Calculated properties

At the DFT-HSE06 level, O-site vacancy in an amorphous InGaZnO₄ model cooled at 270 K/ps (realization no. 4 of the 168-atom cell, electron chemical potential at the CBM, atomic reference ½O₂) (remark: a learned potential made the glass; not checked against measurements; corrected for the glass's own relaxation) shows a lowest formation energy plus long-range migration barrier (charge +2) of 3.55 eV.
According to LAK on r²SCAN geometries, an O atom (bonded to 1 In and 2 Zn; 3.49 Å from the defect) at interstitial H (charge -1; as a hydroxyl; nearest metals Zn at 2.5 Å, Zn at 2.6 Å, Zn at 2.7 Å, In at 2.8 Å and Zn at 3.0 Å) in amorphous In-Zn oxide (In:Zn = 1:1) (remark: such values missed their lab check; a learned potential made the glass; it may ionize in a larger cell; metals trap two of the electrons, and in HSE06 such forms are almost never as stable as charge +1; includes a lasting rearrangement of the glass) has a quadrupole coupling C_Q of ¹⁷O of 5.19 MHz.
According to CCSD(T)//ωB97X-D3(BJ), H⁻ formation from gaseous SiH₂FCl by electron-induced ion-pair dissociation, leaving SiHFCl⁺ (remark: not checked against measurements) has a thermochemical threshold energy at 0 K of 11.30 eV.
According to rev-vdW-DF2//r²SCAN+rVV10, butyltrihydroxysilane adsorbed on amorphous SiO2 with 4.1 OH per nm² (1.45 nm² cell) (remark: not checked against measurements; one patch of a glass that a learned potential made; the slab has a lower form) has a molecular adsorption energy (negative if bound) of -1.30 eV.
At the r²SCAN+rVV10 level, the etch step (*Ge)2GeBr2 → the surface without it + GeBr2(g) (GeBr2 leaving; once the site has reacted with 1 Br2) on Ge(100)-(2×1), with one Br on each dimer atom (1.28 nm² cell) (remark: includes the strain of a crowded layer) shows a change in the cell's outward dipole (after the step, with any gaseous product gone, from the surface before the step) of -0.02 e Å.
At the r²SCAN + one-dimensional multiphonon theory with HSE06 coupling level, an Au interstitial in monoclinic HfO₂ (spin state with total moment 1 μB for defect charge 0 and 0 μB for defect charge -1) (remark: one charge is never the lowest (negative U); one vibration describes it poorly; depends on where the coupling is taken; such values missed their lab check badly, and real capture can be far faster) shows a direct multiphonon capture cross-section at 300 K (electron capture at charge 0) of 1e-15 cm².
At the DFT-HSE06 level, Cl at an interstitial site in a-In₂O₃ (site optimized at q = -1 to chloride, Cl bound to In neighbors at 2.58 Å, 2.60 Å and 2.96 Å, εF at the CBM, Cl chemical potential from ½Cl₂) (remark: a learned potential made the glass; not checked against measurements; one site in one model) shows a formation energy (charge -1) of -0.07 eV.
At the HISS level, a C interstitial in monoclinic Ga₂O₃ (μ_tot(q = +1) = 1 μB, μ_tot(q = 0) = 0 μB, q = +1 in a metastable atomic configuration) (remark: one charge is never the lowest (negative U); such values missed their lab check) shows a vertical emission energy if radiative (electron capture at charge +1) of 0.51 eV and a vertical photoionization energy (electron release from charge 0) of 3.32 eV.
According to r²SCAN+rVV10//rev-vdW-DF2, *CH₂CHCHCH + *O → *CH₂CHCHC + *OH on Rh(111) (remark: not checked against measurements; the slab's lower magnetic state isn't used) has a reaction energy (each species adsorbed separately) of 0.01 eV.
According to optB88-vdW//rev-vdW-DF2, N₂H₄* dissociation to NH₂NH* + H* at the (101̄5) surface of ruthenium (remark: the same calculation in rev-vdW-DF2 missed its lab check) has an activation barrier from the adsorbed reactant of 0.71 eV and an energy of the transition state relative to the gas-phase reactant of -1.28 eV.
At the DFT-PBEsol level, perovskite SrHfO3 with 1 Ta for Hf and 1 N for O in 8 formula units (lowest arrangement found, stress-free, space group P1, pseudocubic axes a ≤ b ≤ c, single domain at 0 K and fixed strain) (remark: the same calculation in r2SCAN+rVV10 missed its lab check; the cell is polar, so this may be a frozen ferroelectric's response) shows a lowest principal static permittivity of 29.9, a middle principal static permittivity of 33.7 and a highest principal static permittivity of 37.2.
At the r²SCAN with HSE06 band edges level, substitutional As on the O site in HfZrO₄ [P1̄, triclinic] (ordered alloy, Wyckoff 2i, site environment 1 Hf + 2 Zr + 1 O, d_avg = 2.20 Å, all Δμ = 0 vs. the pure elements) (remark: not checked against measurements) shows a formation energy with Fermi level in mid gap of 8.22 eV and a most stable charge with Fermi level in mid gap of 1 e.